{"formula": "SiMe3(OMe) adsorbed on α-cristobalite SiO2(101) with 4.9 single silanols per nm²", "case": "molecular adsorbate, areal density 0.61 nm⁻²", "xc": "r²SCAN+rVV10", "remark": "this method missed its lab check", "adsorption energy, defined as E(adsorbate/surface) − E(surface) − E(free adsorbate) [eV]": -0.84}